{"formula": "O vacancy in the vicinity of the a-InGa3Zn2O8/a-Al2O3 interface", "case": "d = 5.2 Å from interface 1 into a-Al2O3, local coordination 4 × Al", "xc": "HSE06", "remark": "one site in one model; one charge is only metastable; a lower structure may be missing; this method missed its lab check; includes rebonding", "energy of the vertical +1 → +2 charge transition level measured from the valence band edge of amorphous InGa3Zn2O8 [eV]": 1.75, "E_rel (q: +1 → +2, after the vertical transition) [eV]": 1.91, "configuration-coordinate difference ΔQ between the +2 and +1 charge states [amu^½ Å]": 4.1}